* half-Heusler ScPtSb (space group F-43m): DD-RSH-CAM with spin-orbit coupling calculated excess of the least direct gap over the band gap by DD-RSH-CAM 0.38 eV